First-principles data

A surface Ir atom (bonded to H and 9 Ir, and to Si of the adsorbate; 1.1 Å below the adsorbate-free surface's top heavy atom) beside reacted SiH3(NMe2) (split into C2H7NSi (on Ir and O), H (on Ir) and OH (with O from the slab, with no bond to the surface)) on Ir(111), with a quarter layer of O in fcc hollows (2×2) (coverage 0.98 per nm²) was studied in PBEsol ΔSCF on r²SCAN+rVV10 geometries (remark: its lab check passed, but had no case like this; other products may be lower), where its binding energy of the Ir 4f7/2 photoemission line (zero at the Fermi level, calibrated using one measured line) equals 60.40 eV and its Ir 4f7/2 BE shift from the substrate signal equals -0.41 eV.